DFT results

compound & system & method & remark & calculated mean position of the second-lowest majority-spin Mn d level in the band gap above the VBM [eV] & calculated bottom of the second-lowest majority-spin Mn d level in the gap (above the valence band edge) [eV] & calculated top of the second-lowest majority-spin Mn d level in the gap (above the valence band edge) [eV] & occupation of the second-lowest majority-spin Mn d level in the band gap [%] & share on Mn of the second-lowest majority-spin Mn d level in the gap [%] \\
\hline
3C-SiC (F-43m) with Mn on 3.12% of the Si sites (1.5×10²¹ cm⁻³) & periodic array of neutral dopants, at the undoped r2SCAN lattice, no spin-orbit coupling & LAK on r2SCAN geometries & not checked against measurements & 1.67 & 1.62 & 1.73 & 3.0 & 46 \\